Computed values

| Formula | Symmetry | System | Theory | Remark | Result |
|---|---|---|---|---|---|
| V₂AlC | P6₃/mmc, no. 194 | B at a vacancy trap on the V sublattice, B in 3-fold C coordination | r2SCAN | rough, from a coarse k-mesh | relaxation volume -1.0 Å³ |
| rock-salt TaC | Fm-3m, no. 225 | iron-for-tantalum substitution | RPBE | not checked against measurements | relaxation volume -1.9 Å³; local magnetic moment on the solute atom 2.9 Bohr magnetons; defect-induced change in total magnetic moment 3.3 Bohr magnetons; slope of the defect formation energy versus biaxial strain in the (001) plane (tensile positive) 60 meV/%; strain derivative of the defect formation energy under uniaxial tension along [100] 26 meV/% |
| Si2N2O | Cmc21 | Al on Si's site next to a vacancy of O, in its lowest form at each charge | HSE06 | not checked against measurements | relaxation volume (charge state -1, electron reservoir at the VBM) 1.3 Å³; trace of the relaxation volume tensor for q = -1, E_F at the CBM -8.0 Å³; strain derivative of the defect formation energy, dE_f/dε, for biaxial tension in the (001) plane, q = -1, E_F at the VBM 47 meV/%; first derivative of the defect formation energy with respect to tensile strain, [100] uniaxial stress, q = -1, Fermi level pinned at the top of the valence band 65 meV/% |
| bixbyite In2O3 | Ia-3 | F on O's site next to Ga on In's site, in its lowest form at each charge | HSE06 | not checked against measurements | relaxation volume (charge state +1, electron reservoir at the VBM) -6.1 Å³; trace of the relaxation volume tensor for q = +1, E_F at the CBM -0.1 Å³; (dE_f/dε_∥)_min over orientations, (001) biaxial strain, tension positive, q = +1, E_F = E_VBM 56 meV/%; maximum dE_f/dε over defect orientations for biaxial tensile strain in the (001) plane, q = +1, E_F at the VBM 73 meV/%; strain sensitivity of the defect formation energy under [110] uniaxial tensile stress, signed minimum over orientations (q = +1, Fermi level at VBM) 13 meV/%; max. dE_f/dε over orientations (uniaxial stress ∥ [110], tensile ε > 0, q = +1, E_F = E_VBM) 31 meV/% |
| monoclinic HfO2 | P21/c | F on O's site next to La on Hf's site, in its lowest form at each charge | r2SCAN | not checked against measurements | V_rel (q = 0) 14.3 Å³; slope of the defect formation energy versus biaxial strain in the (001) plane (tensile positive) for charge state 0 -273 meV/%; formation energy change per unit tensile strain under [100] uniaxial stress, defect charge 0 -95 meV/% |
| α-Al₂O₃ | R-3c, no. 167 | vanadium-for-aluminum substitution, energetically preferred configuration in each charge state | r2SCAN | not checked against measurements | relaxation volume (charge state +1, electron reservoir at the VBM) 3.3 Å³; trace of the relaxation volume tensor for q = +1, E_F at the CBM 11.3 Å³ |
| hexagonal GaN | - | manganese-for-gallium substitution adjacent to an interstitial hydrogen atom, energetically preferred configuration in each charge state | HSE06 | the pair may not be bound; not checked against measurements | relaxation volume (charge state +2, electron reservoir at the VBM) 7.6 Å³; trace of the relaxation volume tensor for q = +2, E_F at the CBM 19.8 Å³; strain derivative of the defect formation energy, dE_f/dε, for biaxial tension in the (001) plane, q = +2, E_F at the VBM -116 meV/%; first derivative of the defect formation energy with respect to tensile strain, [100] uniaxial stress, q = +2, Fermi level pinned at the top of the valence band -39 meV/% |
| cubic CaF₂ | - | interstitial bromine atom, in the most stable geometry along its diffusion pathway | PBEsol | not checked against measurements | relaxation volume (charge state -1, electron reservoir at the VBM) 37.6 Å³; trace of the relaxation volume tensor for q = -1, E_F at the CBM 26.8 Å³ |
| NiSi₂ | Fm-3m, no. 225 | interstitial nitrogen (Nᵢ) diffusion, highest saddle point along the three-dimensional migration path, N adjacent to 2 Si and 2 Ni | r2SCAN | rough, from a coarse k-mesh | relaxation volume 12.0 Å³ |
| rock-salt ZrN | - | hafnium-for-zirconium substitution | PBEsol | not checked against measurements | relaxation volume -0.7 Å³; slope of the defect formation energy versus biaxial strain in the (001) plane (tensile positive) 20 meV/%; strain derivative of the defect formation energy under uniaxial tension along [100] 8 meV/% |
| cubic diamond (C) | - | substitutional oxygen impurity adjacent to a substitutional sulfur impurity, energetically preferred configuration in each charge state | HSE06 | - | relaxation volume (charge state +2, electron reservoir at the VBM) 10.0 Å³; trace of the relaxation volume tensor for q = +2, E_F at the CBM 11.7 Å³; strain derivative of the defect formation energy, dE_f/dε, for biaxial tension in the (001) plane, q = +2, E_F at the VBM -515 meV/%; strain sensitivity of the defect formation energy under [110] uniaxial tensile stress, signed minimum over orientations (q = +2, Fermi level at VBM) -353 meV/%; max. dE_f/dε over orientations (uniaxial stress ∥ [110], tensile ε > 0, q = +2, E_F = E_VBM) -157 meV/% |
| MoN | Pnma, no. 62 | one S atom captured by the Mo monovacancy, S coordinated by 5 Mo and 4 N, host N displaced from the lattice sites | r2SCAN | rough, from a coarse k-mesh | relaxation volume 12.2 Å³ |
| B4 ZnO | - | gallium-for-zinc substitution adjacent to a vacancy on the zinc sublattice, energetically preferred configuration in each charge state | HSEsol | not checked against measurements | relaxation volume (charge state -1, electron reservoir at the VBM) 0.2 Å³; trace of the relaxation volume tensor for q = -1, E_F at the CBM -2.1 Å³; strain derivative of the defect formation energy, dE_f/dε, for biaxial tension in the (001) plane, q = -1, E_F at the VBM -15 meV/%; first derivative of the defect formation energy with respect to tensile strain, [100] uniaxial stress, q = -1, Fermi level pinned at the top of the valence band -4 meV/% |
| zinc-blende GaAs | - | copper-for-gallium substitution adjacent to an interstitial lithium atom, energetically preferred configuration in each charge state | r2SCAN | - | V_rel (q = 0) 1.1 Å³; biaxial strain coefficient of the defect formation energy ((001) plane, tensile positive), lowest value over all orientations, charge state 0 -14 meV/%; maximum dE_f/dε over defect orientations for biaxial tensile strain in the (001) plane, charge state 0 -2 meV/%; strain sensitivity of the defect formation energy under [110] uniaxial tensile stress, signed minimum over orientations (q = 0) -24 meV/%; rate of change of the formation energy with uniaxial-stress tensile strain along [110], q = 0, highest value over orientations 21 meV/% |
| 4H-SiC | P63mc | C on Si's site next to Mg on Si's site, in its lowest form at each charge | r2SCAN | not checked against measurements | relaxation volume (charge state -1, electron reservoir at the VBM) -2.3 Å³; trace of the relaxation volume tensor for q = -1, E_F at the CBM -2.7 Å³; strain derivative of the defect formation energy, dE_f/dε, for biaxial tension in the (001) plane, q = -1, E_F at the VBM 83 meV/%; strain sensitivity of the defect formation energy under [100] uniaxial tensile stress, signed minimum over orientations (q = -1, Fermi level at VBM) 12 meV/%; max. dE_f/dε over orientations (uniaxial stress ∥ [100], tensile ε > 0, q = -1, E_F = E_VBM) 61 meV/% |
| cubic Y2O3 | Ia-3 | interstitial P, in the lowest form on its migration path | r2SCAN | a rival form or path lies close; not checked against measurements | relaxation volume (charge state -1, electron reservoir at the VBM) 17.0 Å³; trace of the relaxation volume tensor for q = -1, E_F at the CBM 12.6 Å³ |
| α-Ti | - | interstitial helium atom, in the most stable geometry along its diffusion pathway | PBEsol | a rival form or path lies close; this method missed its lab check | relaxation volume 6.7 Å³ |
| bixbyite Sc₂O₃ | - | zirconium-for-scandium substitution adjacent to a zirconium-for-scandium substitution, energetically preferred configuration in each charge state | DD-r²SCAN | the pair may not be bound; not checked against measurements | relaxation volume (charge state +2, electron reservoir at the VBM) 4.2 Å³; trace of the relaxation volume tensor for q = +2, E_F at the CBM 6.9 Å³; (dE_f/dε_∥)_min over orientations, (001) biaxial strain, tension positive, q = +2, E_F = E_VBM -59 meV/%; maximum dE_f/dε over defect orientations for biaxial tensile strain in the (001) plane, q = +2, E_F at the VBM -53 meV/%; strain sensitivity of the defect formation energy under [110] uniaxial tensile stress, signed minimum over orientations (q = +2, Fermi level at VBM) -25 meV/%; max. dE_f/dε over orientations (uniaxial stress ∥ [110], tensile ε > 0, q = +2, E_F = E_VBM) -19 meV/% |
| HfZrO₄ | Pc, no. 7 | yttrium-for-zirconium substitution adjacent to a vacancy on the oxygen sublattice, ordered phase of the alloy, minimum-energy defect configuration at each q | DD-r²SCAN | not checked against measurements | relaxation volume (charge state +2, electron reservoir at the VBM) 5.3 Å³; trace of the relaxation volume tensor for q = +2, E_F at the CBM 9.6 Å³ |
| beta-Ga₂O₃ | - | germanium-for-gallium substitution adjacent to a zinc-for-gallium substitution, energetically preferred configuration in each charge state | r2SCAN | the pair may not be bound; not checked against measurements | relaxation volume (charge state +2, electron reservoir at the VBM) 2.7 Å³; trace of the relaxation volume tensor for q = +2, E_F at the CBM 17.1 Å³ |
| monoclinic ZrO₂ | - | scandium-for-zirconium substitution adjacent to a tantalum-for-zirconium substitution, energetically preferred configuration in each charge state | DD-r²SCAN | not checked against measurements | relaxation volume (charge state -1, electron reservoir at the VBM) -1.4 Å³; trace of the relaxation volume tensor for q = -1, E_F at the CBM -1.7 Å³ |
| Al | Fm-3m, no. 225 | P–vacancy complex, P in 12-fold Al coordination | r2SCAN | rough, from a coarse k-mesh | relaxation volume -3.6 Å³ |
| wurtzite AlN | - | germanium-for-aluminum substitution adjacent to a germanium-for-aluminum substitution, energetically preferred configuration in each charge state | r2SCAN | not checked against measurements | V_rel (q = 0) 9.2 Å³; slope of the defect formation energy versus biaxial strain in the (001) plane (tensile positive) for charge state 0 -38 meV/%; strain sensitivity of the defect formation energy under [100] uniaxial tensile stress, signed minimum over orientations (q = 0) -18 meV/%; rate of change of the formation energy with uniaxial-stress tensile strain along [100], q = 0, highest value over orientations -6 meV/% |
| zinc-blende ZnSe | F-43m, no. 216 | lead-for-zinc substitution, energetically preferred configuration in each charge state | DD-r²SCAN | not checked against measurements | relaxation volume (charge state +2, electron reservoir at the VBM) 24.6 Å³; trace of the relaxation volume tensor for q = +2, E_F at the CBM 47.0 Å³; strain derivative of the defect formation energy, dE_f/dε, for biaxial tension in the (001) plane, q = +2, E_F at the VBM -85 meV/%; first derivative of the defect formation energy with respect to tensile strain, [110] uniaxial stress, q = +2, Fermi level pinned at the top of the valence band -43 meV/% |
| diamond cubic Si | Fd-3m, no. 227 | substitutional sulfur impurity adjacent to a substitutional sulfur impurity, energetically preferred configuration in each charge state | DD-r²SCAN | - | relaxation volume (charge state +2, electron reservoir at the VBM) 1.1 Å³; trace of the relaxation volume tensor for q = +2, E_F at the CBM -4.3 Å³; strain derivative of the defect formation energy, dE_f/dε, for biaxial tension in the (001) plane, q = +2, E_F at the VBM -9 meV/%; strain sensitivity of the defect formation energy under [110] uniaxial tensile stress, signed minimum over orientations (q = +2, Fermi level at VBM) -73 meV/%; max. dE_f/dε over orientations (uniaxial stress ∥ [110], tensile ε > 0, q = +2, E_F = E_VBM) 65 meV/% |
| zircon-type ZrSiO₄ | - | fluorine-for-oxygen substitution adjacent to an yttrium-for-zirconium substitution, energetically preferred configuration in each charge state | HSE06 | not checked against measurements | relaxation volume (charge state +1, electron reservoir at the VBM) 9.4 Å³; trace of the relaxation volume tensor for q = +1, E_F at the CBM 13.8 Å³ |
| cubic CdTe | - | chlorine-for-tellurium substitution adjacent to a vacancy on the cadmium sublattice, energetically preferred configuration in each charge state | DD-r²SCAN | not checked against measurements | relaxation volume (charge state +1, electron reservoir at the VBM) -6.8 Å³; trace of the relaxation volume tensor for q = +1, E_F at the CBM 6.6 Å³; (dE_f/dε_∥)_min over orientations, (001) biaxial strain, tension positive, q = +1, E_F = E_VBM -14 meV/%; maximum dE_f/dε over defect orientations for biaxial tensile strain in the (001) plane, q = +1, E_F at the VBM 62 meV/%; strain sensitivity of the defect formation energy under [110] uniaxial tensile stress, signed minimum over orientations (q = +1, Fermi level at VBM) -11 meV/%; max. dE_f/dε over orientations (uniaxial stress ∥ [110], tensile ε > 0, q = +1, E_F = E_VBM) 58 meV/% |
| wurtzite BeO | - | fluorine-for-oxygen substitution adjacent to a lithium-for-beryllium substitution, energetically preferred configuration in each charge state | HSE06 | not checked against measurements | V_rel (q = 0) 5.2 Å³; slope of the defect formation energy versus biaxial strain in the (001) plane (tensile positive) for charge state 0 -128 meV/%; strain sensitivity of the defect formation energy under [100] uniaxial tensile stress, signed minimum over orientations (q = 0) -54 meV/%; rate of change of the formation energy with uniaxial-stress tensile strain along [100], q = 0, highest value over orientations -45 meV/% |
| diamond-cubic Ge | Fd-3m, no. 227 | substitutional iridium impurity, energetically preferred configuration in each charge state | r2SCAN | - | relaxation volume (charge state +1, electron reservoir at the VBM) -2.6 Å³; trace of the relaxation volume tensor for q = +1, E_F at the CBM 4.8 Å³; strain derivative of the defect formation energy, dE_f/dε, for biaxial tension in the (001) plane, q = +1, E_F at the VBM 15 meV/%; first derivative of the defect formation energy with respect to tensile strain, [110] uniaxial stress, q = +1, Fermi level pinned at the top of the valence band 8 meV/% |
| IrSi | Pnma, no. 62 | interstitial phosphorus (Pᵢ) diffusion, P displacing Si from its lattice site at rest, top saddle point for migration within (001), 1 Si + 4 Ir neighbours, Si host atoms off their ideal sites | r2SCAN | rough, from a coarse k-mesh | relaxation volume 19.3 Å³ |
| rutile GeO2 | P42/mnm | Au on Ge's site, in its lowest form at each charge | DD-r²SCAN | not checked against measurements | V_rel (q = 0) 9.5 Å³ |
| Co | Fm-3m, no. 225 | substitutional tin impurity | PBEsol | the same calculation in RPBE missed its lab check | relaxation volume 8.0 Å³; slope of the defect formation energy versus biaxial strain in the (111) plane (tensile positive) -174 meV/%; strain derivative of the defect formation energy under uniaxial tension along [100] -32 meV/% |